First-principles data

Q: What does r2SCAN give for rhombohedral intermetallic LaNi2Cu (R-3m, rhombohedral)?
A: The volume-normalized absorption cross section of a small nanosphere in water (400–700 nm) is 19 μm²/μm³ and the volume-normalized absorption cross section of a small nanosphere in water (700–1350 nm) is 4.8 μm²/μm³.